compound & system & method & remark & result \\
\hline
AlH(CH3)2* on Al/Ni-terminated NiAl(110) precovered with 3.2 PF3/nm² & slab area 0.94 × 10⁻¹⁴ cm² per cell & rev-vdW-DF2 & this method missed its lab check on clean surfaces & adsorption energy E_ads (negative = bound) -1.61 eV; adsorption energy relative to that on the clean surface (positive = destabilized) 0.17 eV \\
H2 adsorbed on a bare GaAs(110) slab & molecular adsorption, coverage 0.74 nm⁻² & HSE06-D3//r²SCAN+rVV10 & the same calculation in r2SCAN+rVV10 missed its lab check & adsorption energy (negative if bound) -0.11 eV \\
SiBr4 adsorbed on bare monoclinic ZrO2(-111) & coverage 0.75 per nm², intact & RPBE-D3//r²SCAN+rVV10 & not checked against measurements; at best metastable, as a reacted form is lower in r2SCAN+rVV10 & adsorption energy (negative if bound) -0.68 eV \\
(CH3)3CNH2 adsorbed on Mo(110) precovered with 2.3 (Cp) per nm² & 1.75 nm² cell & RPBE//rev-vdW-DF2 & the same calculation in rev-vdW-DF2 missed its lab check on clean surfaces & adsorption energy E_ads (negative = bound) 0.40 eV \\
dicobalt hexacarbonyl tert-butylacetylene adsorbed on bare Si0.5Ge0.5(100), with buckled dimers (p(2×2)) & molecular adsorption, coverage 0.41 nm⁻² & RPBE-D3//r²SCAN+rVV10 & the same calculation in r2SCAN+rVV10 missed its lab check; partly dissociated, with a bond stretched by over 18%; one random arrangement of the alloy & adsorption energy (negative if bound) -1.96 eV \\
atomic I adsorbed on Ru/Si-terminated CsCl-type RuSi(110) precovered with 12.3 F per nm² & 0.97 nm² cell & RPBE//rev-vdW-DF2 & the same calculation in rev-vdW-DF2 missed its lab check on clean surfaces; the surface itself rearranges; the layer rearranges into a lower form than its reference; the layer has a lower arrangement that the search missed; may include a further rebuilding of the surface & adsorption energy E_ads (negative = bound) -1.51 eV; adsorption energy relative to that on the clean surface (positive = destabilized) 0.60 eV \\
CH3CH(CH3)NCCH2 adsorbed on Al/Cu-terminated η2-CuAl(001) (axes b < c < a) & - & rev-vdW-DF2 & this method missed its lab check & adsorption energy E_ads (negative = bound) -2.71 eV; reaction energy to form it from the gases CH4, NH3 and H2 3.45 eV \\
H2 adsorbed on Si-terminated PtSi(011) (axes b < a < c) precovered with 6.3 Cl per nm² & slab area 1.58 × 10⁻¹⁴ cm² per cell & optB88-vdW//rev-vdW-DF2 & the same calculation in rev-vdW-DF2 missed its lab check on clean surfaces & adsorption energy E_ads (negative = bound) -0.07 eV \\
Ta(NMe2)5 adsorbed on bare Cu2O(111) & molecular adsorption, coverage 0.81 nm⁻² & ωB97M-V//r²SCAN+rVV10 & not checked against measurements & adsorption energy (negative if bound) -2.66 eV \\
Ti(NMe2)4 adsorbed on GaN(0001), with OH on three in four of the top Ga atoms and H2O on the rest & molecular adsorption, coverage 0.95 nm⁻² & rev-vdW-DF2//r²SCAN+rVV10 & not checked against measurements; the slab has an unscreened polarization field; the surface is metastable, as it has a lower form; at best metastable, as a reacted form is lower in r2SCAN+rVV10 & adsorption energy (negative if bound) -0.64 eV \\
SiHCl3* on Si-terminated C54-TiSi2(111) precovered by Br* at 8.8 nm⁻² & slab area 1.36 × 10⁻¹⁴ cm² per cell & r²SCAN+rVV10//rev-vdW-DF2 & the same calculation in rev-vdW-DF2 missed its lab check on clean surfaces; the surface itself rearranges; the layer has a lower arrangement that the search missed; the search may have missed a lower arrangement of the layer; may include a further rebuilding of the surface; the layer is metastable & adsorption energy E_ads (negative = bound) -0.37 eV \\
atomic zinc adsorbed on rhodium (111) with zinc preadsorbed at 15.9 atoms/nm² & slab area 1.57 × 10⁻¹⁴ cm² per cell & rev-vdW-DF2 & this method missed its lab check on clean surfaces & adsorption energy E_ads (negative = bound) -0.43 eV \\
HCl on H-precovered (11.5 nm⁻²) Ni-terminated δ-Ni2Si(100), b<a<c & slab area 1.05 × 10⁻¹⁴ cm² per cell & RPBE//rev-vdW-DF2 & the same calculation in rev-vdW-DF2 missed its lab check on clean surfaces; an adsorbed state may be short-lived & adsorption energy E_ads (negative = bound) 0.13 eV; adsorption energy relative to that on the clean surface (positive = destabilized) 0.25 eV \\
SiH2I2 adsorbed on Si-terminated Mo3Si(110) precovered with 8.9 Cl per nm² & 1.35 nm² cell & rev-vdW-DF2 & this method missed its lab check on clean surfaces; it may split as it lands & adsorption energy E_ads (negative = bound) -0.40 eV \\
RuO4 on clean Al(111) & molecular adsorption, coverage 0.91 nm⁻² & r²SCAN+rVV10 & this method missed its lab check; at best metastable, as a reacted form is lower in r2SCAN+rVV10 & adsorption energy (negative if bound) -5.31 eV \\
aniline adsorbed on graphite(0001) & molecular adsorption, coverage 0.77 nm⁻² & r²SCAN+rVV10 & - & adsorption energy (negative if bound) -0.61 eV \\